crystal	symmetry	case	method	result
Y<sub>3</sub>PtPd<sub>2</sub>Sn<sub>3</sub>	P-62m, #189	-	PET-MAD-S 1.6 (machine-learned potential)	shear modulus (Hill average) 46.10 GPa; Young's modulus (Hill average) 118.5 GPa; elastic constant C11 151.0 GPa; elastic constant C12 53.87 GPa; elastic constant C13 72.68 GPa; elastic constant C33 129.6 GPa
CsTlCu2Cl4	I222	(010) surface, 4.0 Å film	HISS	electron affinity 2.02 eV
IrRhZnAl	F-43m, #216	Ag<sub>Rh</sub>, 1 in 8	r2SCAN meta-GGA	lattice constant a 5.992 Å; mean distance from the doped site to its 8 nearest neighbours 2.652 Å; change in volume per atom 0.869 %
Ba<sub>6</sub>CaMg	I4/mmm, #139	-	MACE-MPA-0 (machine-learned potential)	shear modulus (Hill average) 5.56 GPa; Young's modulus (Hill average) 14.27 GPa; elastic constant C11 19.21 GPa; elastic constant C12 3.51 GPa; elastic constant C13 9.70 GPa; elastic constant C33 14.87 GPa
(010) NbPtGe surface	Pnma, #62	7.9 Å film	DFT (PBEsol)	work function 4.67 eV
(001) Ba<sub>2</sub>ScO<sub>4</sub> surface	I4/mmm, #139	19.8 Å film	r2SCAN meta-GGA	surface energy 0.53 J/m2
Ta2TiSi3C6	P3m1	B substituting for C (site 5 of 6), 1 in 18	DFT (PBEsol)	density of states within about 0.4 eV of the Fermi level 0.318 states/eV per atom
Ba<sub>2</sub>Zn<sub>4</sub>Ga<sub>3</sub>Ge	C222, #21	Ge<sub>Ga</sub> (q = 0) (5-fold site), 30-atom cell	DFT (PBEsol)	density of states within about 0.4 eV of the Fermi level 0.407 states/eV per atom